At the r²SCAN level, Li2ZnSi [P63/mmc] shows a lowest E$_f$ (antisite pair) of 1.11 eV.
At the r2SCAN+rVV10 level, Hg$_2$Cd$_3$SeS$_4$ [Cm, #8] shows a rigidity modulus of 15 GPa and a modulus of elasticity of 41 GPa.
According to HSE, ordered CdTe$_{0.2}$S$_{0.8}$ [Cm, #8] has a magnetic moment of 0.00 μ_B/atom.
At the r2SCAN+rVV10 level, a neutral Sc-site vacancy (V$_{Sc}$) in ScIn$_3$S$_6$ [Pm, #6] (at the Sc-rich extreme) shows a ΔE$_f$ of 7.76 eV.
At the r2SCAN+rVV10 level, ZrTiPd [P4/nmm, #129] shows a formation enthalpy of -0.45 eV atom⁻¹.
According to r²SCAN, BiInSe3 [R3m] has a magnetic moment of 0.00 μ_B/atom.
According to GGA-PBEsol, the (0001) surface of HfTi3 [P63/mmc] has an E$_{surf}$ of 2.08 J/m2.
According to r²SCAN, the (031) face of W$_2$OsB$_2$ [Pnnm, #58] has an E$_{surf}$ of 2.68 J/m2.
At the r2SCAN+rVV10, against HSE06's band edges level, Li at an interstitial site (Li$_{i}$) in pentasulfur hexanitride (N$_6$S$_5$) [C2/c, #15] (remark: relaxed again to a volume 9% smaller than its try's) shows a donor transition level below the conduction band minimum of 1.00 eV and a depth of the defect's deepest level from the nearer band edge of 1.00 eV.
At the r2SCAN+rVV10 level, Li$_{10}$BaMg$_2$ [Fmmm, #69] (remark: 20% if the elements aren't told apart) shows a percentage of total facet area from the dominant form in the equilibrium morphology of 14 %.
At the r²SCAN level, Al$_{16}$Ti$_7$TaO$_{40}$ [Fmm2, #42] (remark: the magnetic order is undecided) shows a largest atom-resolved magnetic moment of 0.24 Bohr magnetons, a saturation magnetization of 0.02 T, a magnitude of the spin polarization at the Fermi level of 98 % and an energy advantage of parallel spin alignment over the best alternative arrangement of 1 meV per magnetic atom.
At the r²SCAN level, the (102) face of AgZn$_2$InS$_4$ [I$\bar{4}$2m, #121] shows an E$_{surf}$ of 0.49 J/m2.
At the r²SCAN level, the (20$\bar{2}$3) face of Pd$_2$HfGa [P6$_3$/mmc, #194] shows an E$_{surf}$ of 1.80 J/m2.
At the the study of adsorption in HSE06 (starting from r2SCAN's structures) level, the (110) surface of Ca5Al2Sb6 [Pbam] (slab: large) shows an E$_{ads}$ of CO (HSE06) of -0.59 eV.
According to RPBE, the (010) face of CaNiAl$_4$ [Cmcm, #63] has a RPBE adsorption energy of N of -1.22 eV.
At the r2SCAN+rVV10 level, Rb$_4$SBr$_2$ [I4$_1$/amd, #141] shows a V/N of 39.5 A^3/atom.